{"compound": "Mg5Cd7Sn12As24", "space_group": "C2", "method": "r²SCANh", "formation energy [eV atom⁻¹]": -0.3}
{"compound": "B₆N₂₀Sr₂₁", "space_group": "No. 3", "method": "r2SCAN", "formation energy [eV atom⁻¹]": -1.0}
{"compound": "Li6BiTaO8", "space_group": "P2", "method": "HSE06", "formation energy [eV atom⁻¹]": -2.0}
{"compound": "niobium digermanide", "space_group": "No. 139", "observed": "NbGe2 (P6222): formation enthalpy = -20.8 kcal/mol, or -0.301 eV/atom (298 K)", "method": "r2SCAN", "formation energy [eV atom⁻¹]": -0.2}
{"compound": "magnesium orthogermanate", "space_group": "No. 227", "method": "r2SCAN", "formation energy [eV atom⁻¹]": -2.6}
{"compound": "Pd₂Rh₄Ru", "space_group": "No. 166", "method": "PBEsol", "formation energy [eV atom⁻¹]": 0.0}
{"compound": "BaLa₂O₅Zn", "space_group": "No. 140", "method": "r2SCAN", "formation energy [eV atom⁻¹]": -3.1}
{"compound": "Ni₃Ti₂", "space_group": "No. 63", "method": "r2SCAN", "formation energy [eV atom⁻¹]": -0.4}
{"compound": "CrTi3N4", "space_group": "Pm-3m", "method": "r2SCAN", "formation energy [eV atom⁻¹]": -1.7}
{"compound": "Ge₂₃Sn₈TcTe₃₂", "space_group": "No. 8", "method": "r²SCAN+rVV10", "formation energy [eV atom⁻¹]": -0.1}
{"compound": "AsCu₁₂S₁₆Sb₃", "space_group": "No. 38", "method": "r2SCAN", "formation energy [eV atom⁻¹]": -0.3}
{"compound": "hexagonal perovskite barium nickel trioxide", "method": "r²SCAN+U", "formation energy [eV atom⁻¹]": -1.9}